Calculated properties

At the rigid-ion Morse (force field) level, monoclinic Li<sub>4</sub>MgZnSiGeO<sub>8</sub> (#6) shows a bulk modulus of 113 GPa.

At the DFT (PBE) level, orthorhombic ordered Al<sub>0.5</sub>Ga<sub>0.5</sub>H<sub>3</sub> (#74) shows a bulk modulus of 32 GPa.

According to PET-OMat-S (machine-learned potential), monoclinic Sn<sub>2</sub>SiGe<sub>3</sub> (#8) has a bulk modulus of 51 GPa.

According to MACE-MPA-0+D3(BJ) (machine-learned potential), tetragonal BaPbSr<sub>2</sub>Ti<sub>4</sub>O<sub>12</sub> (#123) has a bulk modulus of 180 GPa.

According to MACE-MPA-0+D3(BJ) (machine-learned potential), trigonal MgCdZnO<sub>3</sub> (#156) has a bulk modulus of 111 GPa.

According to DFT (PBEsol), rhombohedral Mg<sub>2</sub>Cd<sub>2</sub>HgTe<sub>5</sub> (#160) has a bulk modulus of 39 GPa.

At the MACE-MPA-0 (machine-learned potential) level, Fe2CoNiB2 (Fmm2) shows a bulk modulus of 229 GPa.

According to DFT (PBEsol), SnSiO4 (Pc) has a bulk modulus of 13 GPa.

At the MACE-MPA-0+D3(BJ) (machine-learned potential) level, monoclinic ordered GaTe<sub>0.25</sub>Se<sub>0.75</sub> (#8) shows a bulk modulus of 34 GPa.

According to SevenNet-0 (machine-learned potential), orthorhombic BaCaPb<sub>2</sub>Ti<sub>4</sub>O<sub>12</sub> (#38) has a bulk modulus of 61 GPa.

According to SevenNet-l3i5 (machine-learned potential), triclinic Gd<sub>4</sub>LuSc<sub>3</sub>O<sub>12</sub> (#2) has a bulk modulus of 155 GPa.

At the DFT (PBE) level, trigonal BeZn<sub>5</sub>O<sub>6</sub> (#157) shows a bulk modulus of 139 GPa.